DFT results

α-cristobalite SiO2(101) with a single-silanol density of 4.9 nm⁻², band of the antisymmetric C-H stretch of CH3 bonded to Si (4 modes per cell) at the reacting site after the step O-H* + SiMe3(OMe) → O-SiMe2(OMe)* + CH4, 1.6 nm² surface cell by DFT (PBEsol) (remark: not checked against measurements; the product may have lower forms; rough, from few k-points) => in-plane IR intensity per cell (x + y) 11 km/mol